C₆H₁₂S₂ (space group No. 2), at a pressure of 1.5 GPa by M06-SX => calculated minimum direct energy gap 3.685 eV
C₁₆H₂₄Cl₂N₂O₄ (space group No. 2), -1% (001) biaxial strain by HSE06+D3 => distance from O to its farthest first-shell neighbor 1.257 Å, lattice strain perpendicular to the (001) planes 1.171 %
In₂TiBr₂I₄ (space group No. 12), with the lattice vectors of In₂ZrBr₂I₄ by DFT-HSE06 => electron band mass 1.46 mₑ
C₆H₄ClNO (space group No. 4) by rev-vdW-DF2 (remark: doubtful) => hole effective mass (harmonic mean over directions) 2.954 mₑ
CaCuBi (space group Pnma) by PET-OMat-S (machine-learned potential) => lowest ω_opt(Γ) (< 0 if imaginary) 27.67 1/cm
MnFe₆Ge₆ (space group No. 71) by MACE-MPA-0 (machine-learned potential) => atomic volume 13.6 Å3/atom
LuCo₅ (space group No. 191) by DFT-r2SCAN => atomic volume 13.4 Å3/atom
MoRh₆Ga (space group No. 123), -1.2% [100] uniaxial strain by DFT-r2SCAN => D(E) averaged from about 0.2 eV below to about 0.2 eV above EF 0.604 states/eV per atom, energy relative to the unstrained structure 2.468 meV per atom, uniaxial tensile stress (negative in compression) -4.882 GPa